{"compound": "Ba2CaTaO6", "space_group": "C2/m", "system": "(010) surface, 5.9 Å film", "method": "SevenNet-l3i5 (machine-learned potential)", "surface energy [J/m2]": 0.89}
{"compound": "Rh-Sn compound Rh₂Sn", "space_group": "Pnma", "system": "(001) surface, 12.0 Å thin film", "method": "DFT-PBEsol", "surface energy [J/m2]": 1.80}
{"compound": "Ni2AgAl3", "space_group": "P3m1", "system": "(11-20) surface, 5.6 Å film", "method": "GAM", "remark": "doubtful: it includes the strain energy of another functional's geometry", "surface energy [J/m2]": 1.89}
{"compound": "silver cadmium bismuth oxide (Ag₃Cd₂BiO₆)", "space_group": "C2/m", "system": "(010) surface, 15.2 Å thin film", "method": "DFT-r2SCAN", "surface energy [J/m2]": 0.63}
{"compound": "Au2Sn3", "space_group": "R-3c", "system": "(10-10) surface, 8.4 Å film", "method": "DFT-HSE06", "remark": "doubtful: it includes the strain energy of another functional's geometry", "surface energy [J/m2]": 0.42}
{"compound": "V11Mo", "space_group": "Immm", "system": "(001) surface, 6.3 Å film", "method": "DFT (LDA)", "remark": "doubtful: it includes the strain energy of another functional's geometry", "surface energy [J/m2]": 2.97}
{"compound": "sodium lanthanum chloride (Na₃LaCl₆)", "space_group": "R3̄", "system": "(112̄0) surface, 10.5 Å thin film", "method": "optB86b-vdW", "remark": "doubtful: it includes the strain energy of another functional's geometry", "surface energy [J/m2]": 0.39}
{"compound": "Ta-Pd compound TaPd₃", "space_group": "P6₃/mmc", "system": "(101̄0) surface, 14.2 Å thin film", "method": "DFT-HSE06", "remark": "doubtful: it includes the strain energy of another functional's geometry", "surface energy [J/m2]": 1.76}
{"compound": "Fe-Al compound Fe₃Al₂", "space_group": "Fdd2", "system": "(010) surface, 9.2 Å thin film", "method": "MEAM (force field)", "surface energy [J/m2]": 1.85}
{"compound": "Ag-Cu-Au-Sn compound AgCu₃Au₄Sn₄", "space_group": "C2/m", "system": "(010) surface, 13.1 Å thin film", "method": "r2SCAN+D3(BJ)-ATM", "surface energy [J/m2]": 0.96}
{"compound": "Ge₃C", "space_group": "R3̄m", "system": "(112̄0) surface, 5.4 Å thin film", "method": "DFT (LDA)", "remark": "doubtful: it includes the strain energy of another functional's geometry", "surface energy [J/m2]": 0.68}
{"compound": "Yb-Pd-Pb compound YbPdPb", "space_group": "P6̄2m", "system": "(101̄0) surface, 20.3 Å thin film", "method": "DFT-PBEsol", "surface energy [J/m2]": 1.04}
{"compound": "hafnium zirconium nitride (HfZr₂N)", "space_group": "R3̄m", "system": "(112̄0) surface, 8.0 Å thin film", "method": "DFT (LDA)", "remark": "doubtful: it includes the strain energy of another functional's geometry", "surface energy [J/m2]": 2.35}
{"compound": "vanadium nitride (V₃N₂)", "space_group": "R3̄c", "system": "(0001) surface, 7.1 Å thin film", "method": "DFT-HSE06", "remark": "doubtful: it includes the strain energy of another functional's geometry", "surface energy [J/m2]": 2.77}
{"compound": "Pt-Pd-Bi compound Pt₂Pd₈Bi", "space_group": "C2/m", "system": "(100) surface, 6.9 Å thin film", "method": "DFT-r2SCAN", "surface energy [J/m2]": 2.03}
{"compound": "Ti-W compound TiW₂", "space_group": "I4/mmm", "system": "(100) surface, 11.0 Å thin film", "method": "MACE-MPA-0 (machine-learned potential)", "surface energy [J/m2]": 3.31}